DFT results

| Crystal | Space group | Method | Electronic permittivity by r2SCAN |
|---|---|---|---|
| Ac2O2CN2 | Cmce | r²SCAN | 4.01 |
| AlBeNd3S7 | P63 | r²SCAN | 6.37 |
| SrGa2Se4O12 | P-1 | r²SCAN | 3.42 |
| Ga3ZnHgAs3Se2 | Cm | r²SCAN | 10.31 |